First-principles data

[harmonic transition-state theory on r²SCAN+rVV10//rev-vdW-DF2] the reaction CH3CH2CH2* → CH3CH2CH* + H* on Rh(100) (remark: the same calculation in rev-vdW-DF2 missed its lab check on barriers): log₁₀ of the forward rate constant k_f (s⁻¹) at 200 °C = 11.3, log₁₀ of the forward rate constant k_f (s⁻¹) at 300 °C = 11.6, log₁₀ of the forward rate constant k_f (s⁻¹) at 400 °C = 11.9, 300 °C reverse rate constant per site at unit coverages, log10(k/s⁻¹) = 6.4
[harmonic transition-state theory on RPBE//rev-vdW-DF2] surface step RuH* + H* → Ru* + H2* on RuAl(110) terminated by both Al and Ru (remark: the path's real top is probably higher; only an estimate, as no saddle converged): log10 of the site-normalized forward rate constant in s⁻¹ at unit coverages, 200 °C = 3.3, log10 of the site-normalized forward rate constant in s⁻¹ at unit coverages, 300 °C = 5.0, log10 of the site-normalized forward rate constant in s⁻¹ at unit coverages, 400 °C = 6.2, 300 °C reverse rate constant per site at unit coverages, log10(k/s⁻¹) = 6.5
[harmonic transition-state theory on optB88-vdW//rev-vdW-DF2] reaction Ru(Me-amd)2(CO)2* → Ru(Me-amd)2(CO)* + CO* on Ru(10-15) precovered with 5.9 O per nm², 1.69 nm² cell, Me-amd: N,N'-dimethylacetamidinate (remark: the same calculation in rev-vdW-DF2 missed its lab check on clean surfaces' barriers; the layer rearranges into a higher form than its reference, and a lower one may exist; the search may have missed a lower arrangement of the layer; only an estimate, as no saddle converged; may be too fast, as any rise to the separated fragments isn't counted): log₁₀ of the forward rate constant k_f (s⁻¹) at 200 °C = 7.3, log₁₀ of the forward rate constant k_f (s⁻¹) at 300 °C = 8.3, log₁₀ of the forward rate constant k_f (s⁻¹) at 400 °C = 9.0, log₁₀ of the reaction probability per gas-surface collision at 300 °C, without blocking by the layer = 0.0
[harmonic transition-state theory on RPBE//rev-vdW-DF2] the reaction Cu(CH3N(CH3)CH2C(CH3)O)* → Cu* + CH3N(CH3)CH2C(CH3)O* on Al/Cu-terminated θ-CuAl2(101) (remark: the saddle has no imaginary mode on a rigid slab; the barrier may be too low, as DFT didn't follow the whole path; an earlier saddle may be higher): log₁₀ of the forward rate constant k_f (s⁻¹) at 200 °C = 7.5, log₁₀ of the forward rate constant k_f (s⁻¹) at 300 °C = 8.4, log₁₀ of the forward rate constant k_f (s⁻¹) at 400 °C = 9.0, 300 °C reverse rate constant per site at unit coverages, log10(k/s⁻¹) = 6.4